Q: What does HSE06 give for angelellite (Fe<sub>4</sub>O<sub>3</sub>(AsO<sub>4</sub>)<sub>2</sub>) (P-1, no. 2)?
A: The calculated lowest direct bandgap is 3.44 eV.